Computed values

HSE06 at r2SCAN's lattice gives C on the Si site neighboring a N dopant on a C site (C_Si–N_C) in 4H-SiC (4H polytype, charge +1, Cs symmetry, local vibrational mode: the 3rd highest of 3, mostly of atoms other than the defect's C and N, in a phonon gap) (remark: its lab check passed, but had no case like this) a mode frequency (harmonic) of 648 cm⁻¹.